crystal & case & functional & remark & Bader charge of the Ni atom [e] & total Bader charge of the ligands [e] & outward displacement of the Ni atom [Å] & length of the Ni atom's shortest bond to the surface [Å] & number of the Ni atom's remaining bonds to the surface \\
\hline
bare (100) facet of NiO & top Ni atom (originally bonded to 5 O) carrying 2 hfac (the surface has 2 H on its O atoms), 1.38 nm² cell & r2SCAN+rVV10 & crowded by its periodic images & 1.30 & -1.65 & 2.04 & 1.96 & 1 \\
NiCl2(10-14) & top Ni atom (originally bonded to 5 Cl) carrying 1 PMe3, 1.44 nm² cell & r2SCAN+rVV10 & - & 0.99 & 0.29 & 0.31 & 2.38 & 5 \\